With DFT (PBEsol), we obtain for SrMg2La (space group P4/mmm) a crystal density of 3.525 g/cm3, an avg. NN distance r$_{NN}$ of 3.434 Å, a cell parameter a of 4.043 Å, a unit-cell edge length c of 7.931 Å and an average distance from the La site to its 8 nearest neighbors of 3.386 Å.